Simulation summary

r2SCAN+U predicts that CrNb3(PO4)6 [R3] has a saturation magnetization of 0.073 T.